DFT results

Hg3Al3S3IBr2 (space group P31m) by HSE06 → theoretical bandgap 1.3 eV
ScPdP (space group F-43m, cubic) by MS2 → theoretical bandgap 0.6 eV
KMg4Sb3 (space group P4/mmm, tetragonal) by HSE06 → theoretical bandgap 1.2 eV
zinc-blende SiGe (space group F-43m), +1% uniaxial strain along [110], other dimensions held by HSEsol → theoretical bandgap 1.0 eV [measured: Si0.5Ge0.5 (alloy, amorphous): optical gap = 1.43 eV (film, hydrogenated a-Si,Ge:H, about 50 at.% Ge, magnetron sputtered, Tauc plot)]
BaPdTe2O6 (space group C2/c, monoclinic) by r²SCAN → theoretical bandgap 2.0 eV
Cd3HgZn2Te6 (space group P3m1, trigonal) by HSE06 → theoretical bandgap 1.1 eV
KCuCl2 (space group R-3m, rhombohedral) by B1WC → theoretical bandgap 4.8 eV
Pd3In (space group Pm-3m), +2% uniaxial strain along [001], other dimensions held by GGA-PBEsol → theoretical bandgap 0.0 eV